* ZrTiSn2S8, sheet: LAK (remark: doubtful: it includes the strain energy of another functional's geometry) enthalpy of mixing from the two-dimensional end members TiSnS4 and ZrSnS4 of the same structure type 4.216 meV atom⁻¹